First-principles data

compound	symmetry	system	theory	remark	result
orthorhombic PbZrO3	-	Mo on the Pb site, on the 4h site with 8 O neighbours at a mean 2.73 Å	r2SCAN	this charge state isn't settled	d_min(Mo–O), q = +1 2.08 Å; Mo displacement from the ideal lattice site, charge state +1 0.76 Å; d_min(Mo–O), q = 0 2.08 Å; Mo displacement from the ideal lattice site, charge state 0 1.19 Å; d_min(Mo–O), q = -1 2.08 Å; Mo displacement from the ideal lattice site, charge state -1 1.25 Å
orthorhombic Si2ON2	Cmc2_1, No. 36	Mo on the Si site	DD-RSH-CAM	-	d_min(Mo–O), q = -4 2.08 Å; Mo displacement from the ideal lattice site, charge state -4 0.77 Å